Calculated properties

Calculations on the Al knock-on in cubic AlSb (F$\bar{4}$3m, #216) (PKA coordinated by 4 Sb, 144-atom supercell, 0 K, recoil about 3° off [110] and 38° from the direction to a bonded neighbor, impact parameter 0.2 Å with the Al atom 4.4 Å ahead, single trajectory, PKA energy 11.9 eV) with r2SCAN molecular dynamics yield a kinetic energy of the primary knock-on atom at 3.67 fs of 11.44 eV, a kinetic energy of the primary knock-on atom at 4.92 fs of 11.08 eV, a kinetic energy of the primary knock-on atom at 7.47 fs of 10.03 eV, a kinetic energy of the primary knock-on atom at 11.6 fs of 7.96 eV, a kinetic energy of the primary knock-on atom at 16.24 fs of 6.77 eV and a kinetic energy of the primary knock-on atom at 24.18 fs of 7.49 eV.

With r2SCAN molecular dynamics, we obtain for the O knock-on in ZnGaInO$_{4}$ (layered, Ga/Zn-ordered structure, axes b < a < c, bonded to 3 In and 1 Zn, 182-atom cell at 0 K, kicked along [0.04 1 0.49], 31° from pointing at a bonded neighbour, on a line that passes 1.1 Å from the O atom 2.6 Å ahead, one trajectory after a recoil of 20.6 eV) (remark: may be off, as a trajectory didn't conserve energy well) a kinetic energy of the primary knock-on atom at 315 fs of 0.12 eV and a kinetic energy of the primary knock-on atom at 468.3 fs of 0.12 eV.

Calculations on the O knock-on in HfO$_{2}$ (baddeleyite-type monoclinic cell, a < b < c, β = 99°, recoil atom bonded to 3 Hf, 192-atom supercell at 0 K, PKA direction [0.56 1 0.7], 55° off the direction to a bonded neighbour, impact parameter 0.8 Å to the O atom 2.7 Å ahead, single trajectory, PKA energy 35.7 eV) with r2SCAN molecular dynamics yield a kinetic energy of the primary knock-on atom at 313.09 fs of 0.22 eV and a kinetic energy of the primary knock-on atom at 470.59 fs of 0.11 eV.

With r2SCAN molecular dynamics, we obtain for the Te knock-on in Sb$_{2}$Te$_{3}$ (tetradymite structure, 6 bonded Sb neighbours, 140-atom simulation cell, 0 K, lattice from r2SCAN+rVV10, PKA velocity along [-0.35 1 -0.65 0.03], misaligned 36° from the nearest bond direction, straight-line closest approach 0.9 Å to the Te atom 4.2 Å downstream, single MD trajectory after a 10.9 eV recoil) a kinetic energy of the primary knock-on atom at 7.97 fs of 10.68 eV, a kinetic energy of the primary knock-on atom at 10.77 fs of 10.49 eV, a kinetic energy of the primary knock-on atom at 16.46 fs of 9.89 eV, a kinetic energy of the primary knock-on atom at 25.39 fs of 8.36 eV, a kinetic energy of the primary knock-on atom at 35.35 fs of 6.09 eV and a kinetic energy of the primary knock-on atom at 51.97 fs of 3.26 eV.

Calculations on the W knock-on in WS$_{2}$ (2H, 6-fold S-coordinated PKA, 150 atoms, T = 0 K, r2SCAN+rVV10 lattice constants, PKA direction [-1 0.73 0.27 -0.02] at 55° to a bond, impact parameter 0.8 Å on the W atom 3.1 Å ahead, one run, E$_{PKA}$ = 51.4 eV) with r2SCAN molecular dynamics yield a kinetic energy of the primary knock-on atom at 1058.75 fs of 0.13 eV and a kinetic energy of the primary knock-on atom at 1586.44 fs of 0.60 eV.